DFT results

TASK on r²SCAN geometries predicts that SiGe (F-43m) with Be on 1.56% of the Si sites (3.7×10²⁰ cm⁻³) (ordered alloy, periodic array of neutral dopants, at the undoped r2SCAN lattice, no spin-orbit coupling) (remark: not checked against measurements) has a ΔE$_V$ on doping (host-core aligned) of 0.126 eV, a fraction of spectral weight preserved at the valence band edge of 93 %, a VBM weight on Be of 2.0 %, a ΔE$_{CBM}$ (doped minus undoped, host cores aligned) of 0.050 eV, a fraction of spectral weight preserved at the conduction band edge of 99 % and a CBM weight on Be of 0.2 %.

r2SCAN predicts that rutile GeO$_2$ (P42/mnm) containing 2.2×10²¹ cm⁻³ substitutional Si on Ge sites (6.25% site fraction) (periodic array of neutral dopants, at the undoped r2SCAN lattice, no spin-orbit coupling) (remark: not checked against measurements) has a ΔE$_V$ on doping (host-core aligned) of 0.041 eV, a fraction of spectral weight preserved at the valence band edge of 99 %, a VBM weight on Si of 0.0 %, a ΔE$_{CBM}$ (doped minus undoped, host cores aligned) of 0.048 eV, a fraction of spectral weight preserved at the conduction band edge of 99 % and a CBM weight on Si of 1.8 %.

HSE06 on r²SCAN geometries gives 3C-SiC (F-43m) with V on 6.25% of the Si sites (3.0×10²¹ cm⁻³) (periodic array of neutral dopants, at the undoped r2SCAN lattice, site symmetry -42m, no spin-orbit coupling) (remark: not checked against measurements; another form is close in energy, and other methods may prefer it) a ΔE$_V$ on doping (host-core aligned) of -0.235 eV, a fraction of spectral weight preserved at the valence band edge of 87 %, a VBM weight on V of 4.2 %, a spin splitting at the top of the valence band (E$_{minority}$ − E$_{majority}$) of 0.018 eV, a ΔE$_{CBM}$ (doped minus undoped, host cores aligned) of -0.005 eV and a fraction of spectral weight preserved at the conduction band edge of 84 %.

TASK on r²SCAN geometries gives rhombohedral InGaZnO$_4$ (R3m) with Re substituting for 11.1% of the Ga (1.4×10²¹ dopants per cm³) (crystal with Ga and Zn in separate layers, periodic array of neutral dopants, at the undoped r2SCAN lattice, site symmetry m, no spin-orbit coupling) (remark: not checked against measurements; another form is close in energy, and other methods may prefer it) a ΔE$_V$ on doping (host-core aligned) of -0.031 eV, a fraction of spectral weight preserved at the valence band edge of 90 %, a VBM weight on Re of 1.1 %, a spin splitting at the top of the valence band (E$_{minority}$ − E$_{majority}$) of 0.041 eV, a ΔE$_{CBM}$ (doped minus undoped, host cores aligned) of 0.130 eV and a fraction of spectral weight preserved at the conduction band edge of 87 %.

r2SCAN gives 4H-SiC (P63mc) with Mg on 2.78% of the C sites (1.3×10²¹ cm⁻³) (periodic array of neutral dopants, site beside 4 Si (quasi-cubic), at the undoped r2SCAN lattice, site symmetry 1, no spin-orbit coupling) (remark: not checked against measurements; another form is close in energy, and other methods may prefer it) a ΔE$_V$ on doping (host-core aligned) of -0.129 eV, a fraction of spectral weight preserved at the valence band edge of 86 %, a VBM weight on Mg of 0.2 %, a ΔE$_{CBM}$ (doped minus undoped, host cores aligned) of 0.164 eV, a fraction of spectral weight preserved at the conduction band edge of 65 % and a CBM weight on Mg of 1.7 %.

HSE06 on r²SCAN geometries gives heavily doped InSb (F-43m) with 3.12% substitution of Sb by Si ([Si] = 4.5×10²⁰ cm⁻³) (periodic array of neutral dopants, at the undoped r2SCAN+rVV10 lattice, no spin-orbit coupling) (remark: not checked against measurements) a ΔE$_V$ on doping (host-core aligned) of 0.060 eV, a fraction of spectral weight preserved at the valence band edge of 99 %, a VBM weight on Si of 1.5 %, a ΔE$_{CBM}$ (doped minus undoped, host cores aligned) of 0.043 eV, a fraction of spectral weight preserved at the conduction band edge of 100 % and a CBM weight on Si of 1.3 %.

LAK on r²SCAN geometries predicts that C-doped BP (F-43m, 6.25% of B sites substituted, 2.7×10²¹ cm⁻³) (periodic array of neutral dopants, at the undoped r2SCAN lattice, no spin-orbit coupling) (remark: not checked against measurements) has a ΔE$_V$ on doping (host-core aligned) of -0.148 eV, a fraction of spectral weight preserved at the valence band edge of 97 %, a VBM weight on C of 2.2 %, a ΔE$_{CBM}$ (doped minus undoped, host cores aligned) of -0.233 eV, a fraction of spectral weight preserved at the conduction band edge of 89 % and a CBM weight on C of 6.7 %.

r2SCAN gives hexagonal wurtzite-phase CdSe, space group P6₃mc (No. 186), with Ga on 6.25% of the Cd sites (1.1×10^21 cm^-3) (periodic array of neutral dopants, at the undoped r2SCAN+rVV10 lattice, no spin-orbit coupling) (remark: not checked against measurements) a ΔE$_V$ on doping (host-core aligned) of -0.059 eV, a fraction of spectral weight preserved at the valence band edge of 92 %, a VBM weight on Ga of 0.2 %, a ΔE$_{CBM}$ (doped minus undoped, host cores aligned) of -0.288 eV, a fraction of spectral weight preserved at the conduction band edge of 84 % and a CBM weight on Ga of 13 %.

HSE06 on r²SCAN geometries predicts that heavily doped AlP (F-43m) with 1.56% substitution of P by Se ([Se] = 3.8×10²⁰ cm⁻³) (periodic array of neutral dopants, at the undoped r2SCAN lattice, no spin-orbit coupling) (remark: not checked against measurements) has a ΔE$_V$ on doping (host-core aligned) of -0.024 eV, a fraction of spectral weight preserved at the valence band edge of 98 %, a VBM weight on Se of 0.5 %, a ΔE$_{CBM}$ (doped minus undoped, host cores aligned) of -0.046 eV, a fraction of spectral weight preserved at the conduction band edge of 99 % and a CBM weight on Se of 1.2 %.

HSE06 on r²SCAN geometries gives MgZnO$_2$ (Pmc21) with 3.12% of the O sites occupied by F (1.3×10²¹ cm⁻³) (ordered alloy, periodic array of neutral dopants, site beside 2 Mg and 2 Zn, at the undoped r2SCAN lattice, site symmetry m, no spin-orbit coupling) (remark: not checked against measurements; another form is close in energy, and other methods may prefer it) a ΔE$_V$ on doping (host-core aligned) of -0.047 eV, a fraction of spectral weight preserved at the valence band edge of 90 %, a VBM weight on F of 0.0 %, a ΔE$_{CBM}$ (doped minus undoped, host cores aligned) of -0.258 eV, a fraction of spectral weight preserved at the conduction band edge of 99 % and a CBM weight on F of 1.1 %.

r2SCAN gives InAlP$_2$ (P-4m2) doped with magnesium to 6.8×10²⁰ cm⁻³ (6.25% of the aluminum sites) (ordered alloy, periodic array of neutral dopants, at the undoped r2SCAN lattice, no spin-orbit coupling) (remark: not checked against measurements) a ΔE$_V$ on doping (host-core aligned) of 0.044 eV, a fraction of spectral weight preserved at the valence band edge of 98 %, a VBM weight on Mg of 0.3 %, a ΔE$_{CBM}$ (doped minus undoped, host cores aligned) of 0.051 eV, a fraction of spectral weight preserved at the conduction band edge of 98 % and a CBM weight on Mg of 0.3 %.

r2SCAN gives GaAs (F-43m) with Hf on 1.56% of the Ga sites (3.4×10²⁰ cm⁻³) (periodic array of neutral dopants, at the undoped r2SCAN lattice, no spin-orbit coupling) (remark: not checked against measurements; dopant states pin the Fermi level, so the carrier count is an estimate) a ΔE$_V$ on doping (host-core aligned) of -0.051 eV, a fraction of spectral weight preserved at the valence band edge of 96 %, a VBM weight on Hf of 1.2 %, a spin splitting at the top of the valence band (E$_{minority}$ − E$_{majority}$) of 0.004 eV, a ΔE$_{CBM}$ (doped minus undoped, host cores aligned) of 0.021 eV and a fraction of spectral weight preserved at the conduction band edge of 97 %.

LAK on r²SCAN geometries gives Ge-doped InGaZnO$_4$ (R3m, 4% of Ga sites, 4.9×10²⁰ cm⁻³) (crystal with Ga and Zn in separate layers, periodic array of neutral dopants, at the undoped r2SCAN lattice, no spin-orbit coupling) (remark: not checked against measurements) a ΔE$_V$ on doping (host-core aligned) of -0.018 eV, a fraction of spectral weight preserved at the valence band edge of 97 %, a VBM weight on Ge of 0.0 %, a ΔE$_{CBM}$ (doped minus undoped, host cores aligned) of -0.054 eV, a fraction of spectral weight preserved at the conduction band edge of 99 % and a CBM weight on Ge of 1.5 %.

r²SCAN on r²SCAN+rVV10 geometries gives 2H-MoTe2 (P63/mmc) with O on 6.25% of the Te sites (1.6×10²¹ cm⁻³) (bulk layered crystal, periodic array of neutral dopants, at the undoped r2SCAN+rVV10 lattice, no spin-orbit coupling) (remark: not checked against measurements) a ΔE$_V$ on doping (host-core aligned) of 0.331 eV, a fraction of spectral weight preserved at the valence band edge of 61 %, a VBM weight on O of 12 %, a ΔE$_{CBM}$ (doped minus undoped, host cores aligned) of 0.121 eV, a fraction of spectral weight preserved at the conduction band edge of 69 % and a CBM weight on O of 0.8 %.

TASK on r²SCAN+rVV10 geometries predicts that substitutionally doped 2H-MoSe$_2$ (P63/mmc, S on Se, site fraction 6.25%, N_S = 2.0×10²¹ cm⁻³) (bulk layered crystal, periodic array of neutral dopants, at the undoped r2SCAN+rVV10 lattice, no spin-orbit coupling) (remark: not checked against measurements) has a ΔE$_V$ on doping (host-core aligned) of 0.014 eV, a fraction of spectral weight preserved at the valence band edge of 99 %, a VBM weight on S of 2.4 %, a ΔE$_{CBM}$ (doped minus undoped, host cores aligned) of 0.027 eV, a fraction of spectral weight preserved at the conduction band edge of 85 % and a CBM weight on S of 1.0 %.

LAK on r²SCAN geometries gives heavily doped GaP (F-43m) with 1.56% substitution of Ga by Sn ([Sn] = 3.9×10²⁰ cm⁻³) (periodic array of neutral dopants, at the undoped r2SCAN lattice, no spin-orbit coupling) (remark: not checked against measurements) a ΔE$_V$ on doping (host-core aligned) of -0.019 eV, a fraction of spectral weight preserved at the valence band edge of 100 %, a VBM weight on Sn of 0.3 %, a ΔE$_{CBM}$ (doped minus undoped, host cores aligned) of -0.047 eV, a fraction of spectral weight preserved at the conduction band edge of 95 % and a CBM weight on Sn of 5.2 %.

LAK on r²SCAN geometries predicts that Sn-doped BP (F-43m, 3.12% of B sites substituted, 1.3×10²¹ cm⁻³) (periodic array of neutral dopants, at the undoped r2SCAN lattice, no spin-orbit coupling) (remark: not checked against measurements) has a ΔE$_V$ on doping (host-core aligned) of 0.040 eV, a fraction of spectral weight preserved at the valence band edge of 94 %, a VBM weight on Sn of 3.7 %, a ΔE$_{CBM}$ (doped minus undoped, host cores aligned) of -0.123 eV, a fraction of spectral weight preserved at the conduction band edge of 95 % and a CBM weight on Sn of 5.1 %.

HSE06 on r²SCAN+rVV10 geometries predicts that chlorine-doped 2H-WSe$_2$ (P63/mmc) at a doping level of 6.7×10²⁰ atoms/cm³ (2.08% Se-site substitution) (bulk layered crystal, periodic array of neutral dopants, at the undoped r2SCAN+rVV10 lattice, no spin-orbit coupling) (remark: not checked against measurements) has a ΔE$_V$ on doping (host-core aligned) of -0.030 eV, a fraction of spectral weight preserved at the valence band edge of 99 %, a VBM weight on Cl of 0.2 %, a ΔE$_{CBM}$ (doped minus undoped, host cores aligned) of -0.065 eV, a fraction of spectral weight preserved at the conduction band edge of 95 % and a CBM weight on Cl of 1.4 %.

r2SCAN predicts that heavily O-doped AlN (P6₃mc) at a doping level of 6.7×10²⁰ cm⁻³ (1.39% of N replaced) (periodic array of neutral dopants, at the undoped r2SCAN lattice, no spin-orbit coupling) (remark: not checked against measurements) has a ΔE$_V$ on doping (host-core aligned) of -0.028 eV, a fraction of spectral weight preserved at the valence band edge of 98 %, a VBM weight on O of 0.2 %, a ΔE$_{CBM}$ (doped minus undoped, host cores aligned) of -0.171 eV, a fraction of spectral weight preserved at the conduction band edge of 90 % and a CBM weight on O of 3.7 %.

TASK on r²SCAN geometries predicts that heavily zinc-doped InAlP$_2$ (P-4m2) with 12.5% aluminum-site substitution (1.4×10²¹ cm⁻³) (ordered alloy, periodic array of neutral dopants, at the undoped r2SCAN lattice, no spin-orbit coupling) (remark: not checked against measurements) has a ΔE$_V$ on doping (host-core aligned) of 0.145 eV, a fraction of spectral weight preserved at the valence band edge of 95 %, a VBM weight on Zn of 2.8 %, a ΔE$_{CBM}$ (doped minus undoped, host cores aligned) of 0.134 eV, a fraction of spectral weight preserved at the conduction band edge of 98 % and a CBM weight on Zn of 1.7 %.

TASK on r²SCAN geometries gives rhombohedral InGaZnO$_4$ (R3m) with Re substituting for 11.1% of the In (1.4×10²¹ dopants per cm³) (crystal with Ga and Zn in separate layers, periodic array of neutral dopants, at the undoped r2SCAN lattice, no spin-orbit coupling) (remark: not checked against measurements) a ΔE$_V$ on doping (host-core aligned) of 0.003 eV, a fraction of spectral weight preserved at the valence band edge of 97 %, a VBM weight on Re of 0.2 %, a spin splitting at the top of the valence band (E$_{minority}$ − E$_{majority}$) of 0.006 eV, a ΔE$_{CBM}$ (doped minus undoped, host cores aligned) of -0.015 eV and a fraction of spectral weight preserved at the conduction band edge of 99 %.

r2SCAN gives InAlP$_2$ (P-4m2) doped with beryllium to 3.4×10²⁰ cm⁻³ (3.12% of the indium sites) (ordered alloy, periodic array of neutral dopants, at the undoped r2SCAN lattice, no spin-orbit coupling) (remark: not checked against measurements) a ΔE$_V$ on doping (host-core aligned) of 0.026 eV, a fraction of spectral weight preserved at the valence band edge of 99 %, a VBM weight on Be of 0.3 %, a ΔE$_{CBM}$ (doped minus undoped, host cores aligned) of 0.031 eV, a fraction of spectral weight preserved at the conduction band edge of 99 % and a CBM weight on Be of 0.5 %.

HSE06 on r²SCAN geometries predicts that heavily doped InP (F-43m) with 3.12% substitution of In by Ca ([Ca] = 6.1×10²⁰ cm⁻³) (periodic array of neutral dopants, at the undoped r2SCAN+rVV10 lattice, no spin-orbit coupling) (remark: not checked against measurements) has a ΔE$_V$ on doping (host-core aligned) of 0.041 eV, a fraction of spectral weight preserved at the valence band edge of 97 %, a VBM weight on Ca of 1.4 %, a ΔE$_{CBM}$ (doped minus undoped, host cores aligned) of 0.086 eV, a fraction of spectral weight preserved at the conduction band edge of 94 % and a CBM weight on Ca of 0.1 %.

LAK on r²SCAN geometries gives heavily doped SiGe (F-43m) with 1.56% substitution of Si by Pb ([Pb] = 3.7×10²⁰ cm⁻³) (ordered alloy, periodic array of neutral dopants, at the undoped r2SCAN lattice, no spin-orbit coupling) (remark: not checked against measurements) a ΔE$_V$ on doping (host-core aligned) of 0.045 eV, a fraction of spectral weight preserved at the valence band edge of 95 %, a VBM weight on Pb of 2.9 %, a ΔE$_{CBM}$ (doped minus undoped, host cores aligned) of -0.002 eV, a fraction of spectral weight preserved at the conduction band edge of 97 % and a CBM weight on Pb of 0.9 %.

r2SCAN gives heavily S-doped InN (P6₃mc) at a doping level of 8.9×10²⁰ cm⁻³ (2.78% of N replaced) (periodic array of neutral dopants, at the undoped r2SCAN lattice, no spin-orbit coupling) (remark: not checked against measurements) a ΔE$_V$ on doping (host-core aligned) of -0.040 eV, a fraction of spectral weight preserved at the valence band edge of 97 % and a VBM weight on S of 0.8 %.

r2SCAN predicts that heavily doped InAs (F-43m) with 3.12% substitution of In by Al ([Al] = 5.6×10²⁰ cm⁻³) (periodic array of neutral dopants, at the undoped r2SCAN+rVV10 lattice, no spin-orbit coupling) (remark: not checked against measurements) has a ΔE$_V$ on doping (host-core aligned) of -0.021 eV, a fraction of spectral weight preserved at the valence band edge of 99 %, a VBM weight on Al of 0.3 %, a ΔE$_{CBM}$ (doped minus undoped, host cores aligned) of 0.011 eV, a fraction of spectral weight preserved at the conduction band edge of 100 % and a CBM weight on Al of 1.0 %.